MACE-MPA-0 (machine-learned potential) predicts that HfRuIrAl (F-43m) (+2% uniaxial strain along [111]) has a lowest optical phonon at the zone centre (negative if imaginary) of 149.0 cm⁻¹.
LAK predicts that tetragonal CaLa2Ru (No. 123) has a volume of 34 Å³/atom.